r2SCAN+rVV10 gives Sr2RhGe (R3m) a K_0 of 30 GPa.

r2SCAN+rVV10 gives SrCuBi2 (P4/nmm) a zz component of the Sr electric-field-gradient tensor in its principal axis system of -0.22 ×10²¹ V/m², a (V_xx − V_yy)/V_zz at the Sr site of 0.00, a magnitude of the Sr quadrupole coupling constant of 1.65 MHz and a max. NQR freq. (Sr) of 0.275 MHz.

r²SCAN gives ScCo3P2 (C2/m) a second-order elastic constant C46 of -2.5 GPa.

r2SCAN+rVV10 predicts that C7H9N (Fdd2) has a zz component of the N electric-field-gradient tensor in its principal axis system of -9.23 ×10²¹ V/m², a (V_xx − V_yy)/V_zz at the N site of 0.19, a magnitude of the N quadrupole coupling constant of 4.56 MHz and a max. NQR freq. (N) of 3.64 MHz.

r²SCAN predicts that HfCoSi3 (Cmmm) has a second-order elastic constant C11 of 288 GPa, a second-order elastic constant C12 of 111 GPa, a second-order elastic constant C13 of 92.8 GPa, a second-order elastic constant C22 of 393 GPa, a second-order elastic constant C23 of 88.4 GPa and a second-order elastic constant C33 of 272 GPa.

r²SCAN gives CaLaIr2Zn (Imm2) a mean interband ε″ (800–2500 nm) of 28.

r²SCAN predicts that Ca2Rh2Cu (Immm) has a second-order elastic constant C44 of 23.7 GPa, a second-order elastic constant C55 of 24.7 GPa and a second-order elastic constant C66 of 44.7 GPa.

r²SCAN predicts that AuInSn (P4_2/mmc) has an energy width ΔE of the hyperbolic window of 0.00 eV and a mean interband ε″ (800–2500 nm) of 45.

r²SCAN gives Ca2In2O5 (Ima2) a bandgap pressure coefficient α_P of 20.3 meV/GPa, a calculated band gap volume deformation potential of -2.34 eV, a calculated dE_g^dir/d ln V of -2.34 eV and a bulk modulus (K) of 115 GPa.

r²SCAN predicts that TiFeRhGe (F-43m) has a shortest Fe–Ge bond length of 2.59 angstrom, a shortest Ti–Fe bond length of 2.59 angstrom and a shortest Ti–Rh bond length of 2.59 angstrom.

r²SCAN predicts that Ca2RuAuN (P4/mmm) has a K_0 of 89 GPa.

r2SCAN+rVV10 gives Tl3Sm3HfS8 (R-3m) an in-plane (ab) hole effective mass of 0.72 m_0 and a m_h* along c of 0.22 m_0.

r2SCAN + SOC gives Na2TiTe3O12 (C2/m) a r2SCAN-calculated gap including spin-orbit effects of 2.24 eV.

r2SCAN+rVV10 predicts that C14H18Cl2N2O2 (P-1) has an electron effective mass of 2.90 m_0.

r2SCAN+rVV10 gives Na2BiSnCl8 (P2/m) an electron effective mass of 6.60 m_0.

r²SCAN predicts that Zr6CoCu (I4/mmm) has a ρλ along the worst axis of 22.5 ×10⁻¹⁶ Ω m² and a degree of spin polarization of the current of 4 %.

r²SCAN predicts that ZrRh2Cu (Fm-3m) has an occupation n_4d per Zr atom of 2.9, a zirconium 4d band centre (filled states only, Fermi level at zero) of -2.92 eV, an occupation n_4d per Rh atom of 8.4, a rhodium 4d band centre (filled states only, Fermi level at zero) of -2.39 eV, an occupation n_3d per Cu atom of 9.7 and a copper 3d band centre (filled states only, Fermi level at zero) of -2.13 eV.

r2SCAN+rVV10 predicts that KAgThCl6 (P-31c) has a Th 5f-band center vs. VBM (occupied states) of -1.96 eV, an occupation n_3p per Cl atom of 5.4 and a Cl 3p-band center vs. VBM (occupied states) of -2.33 eV.

r²SCAN gives Hg2TcF6 (P-1) a separation of the two highest valence bands in the VBM spin channel of 0.09 eV.

HSE predicts that Li2Cd2SbP (R3m) has a calculated E_gap of 0.38 eV.

HSE predicts that Tl3La2HoTe6 (C2/m) (remark: 4f levels left out) has a calculated E_gap of 1.19 eV.

r²SCAN gives NbCoAl (Amm2) a DOS(E_F) of 0.78 per eV per atom.

r2SCAN+rVV10 shifted to the HSE06 gap gives Y5AgSe8 (F-43m) a refractive index extrapolated to infinite wavelength of 2.44, an ε_∞ of 5.97, an index of refraction at 589 nm of 2.63, a threshold energy for direct absorption of 1 per micrometer of 2.68 eV, a calculated blueshift of the absorption onset from the bandgap of 0.14 eV and a threshold energy for direct absorption of 10 per micrometer of 3.48 eV.

r²SCAN predicts that Cu2AuGeS4 (I-42m) has a density of states at the Fermi energy including spin-orbit interaction of 0.70 per eV per atom.